compound & symmetry & case & method & remark & result \\
\hline
SnPdTeSe3 & P2_1 & uniaxial [010] strain of +2% & r²SCAN & - & longest distance from Pd to its first shell of neighbours 2.817 Å; mean transverse strain -0.692 % \\
Co2Pd6Ni & Fmmm & - & r²SCAN & - & longest distance from Pd to its first shell of neighbours 2.830 Å \\
BaPdAgBiSb & Pma2 & at 4.5 GPa & r²SCAN & - & longest distance from Pd to its first shell of neighbours 2.788 Å; change in volume -5.977 % \\
In2Co2Pd3 & C2/m & (100) plane strained biaxially by -1.5% & GGA-PBEsol & - & longest distance from Pd to its first shell of neighbours 2.934 Å; strain normal to the (100) plane 2.078 % \\
Pd5Fe2 & C2/c & uniaxial [010] strain of -2.4% & GGA-PBEsol & - & longest distance from Pd to its first shell of neighbours 2.952 Å; mean transverse strain 0.913 % \\
Ni8Pd2CoMn & P-1 & (001) plane strained biaxially by +2.4% & r²SCAN & - & longest distance from Pd to its first shell of neighbours 2.646 Å; strain normal to the (001) plane -1.539 % \\
Pd11Mn & Immm & (001) plane strained biaxially by +0.8% & GGA-PBEsol & not the ground state & longest distance from Pd to its first shell of neighbours 2.786 Å; strain normal to the (001) plane -1.120 % \\
AlAu2Pd3 & Cmmm & - & r²SCAN & - & longest distance from Pd to its first shell of neighbours 3.163 Å \\
BaPd2S4 & P21/m & +0.8% biaxial strain in the (001) plane & r²SCAN & - & longest distance from Pd to its first shell of neighbours 2.347 Å; strain normal to the (001) plane -0.941 % \\
PtPdSi2 & P21/m & -2% biaxial strain in the (100) plane & r²SCAN & - & longest distance from Pd to its first shell of neighbours 2.929 Å; strain normal to the (100) plane 2.076 % \\
C6H16I2N2Pd & C2/c & at p = 2 GPa & r2SCAN+rVV10 & - & longest distance from Pd to its first shell of neighbours 2.117 Å; change in volume -9.955 % \\
PtPdSe2O6 & P-1 & uniaxial [001] strain of -3% & r2SCAN+rVV10 & - & longest distance from Pd to its first shell of neighbours 2.020 Å \\
Sn3Pd & Cmce & (001) plane strained biaxially by +0.5% & r²SCAN & - & longest distance from Pd to its first shell of neighbours 2.960 Å; strain normal to the (001) plane -0.363 % \\
PtPd2Ti3Ge2Si & Amm2 & uniaxial [001] strain of +1% & r²SCAN & - & longest distance from Pd to its first shell of neighbours 2.494 Å; mean transverse strain -0.346 % \\
InPdV2Nb2 & Cmm2 & uniaxial [010] strain of -1.6% & r²SCAN & - & longest distance from Pd to its first shell of neighbours 3.385 Å; mean transverse strain 0.482 % \\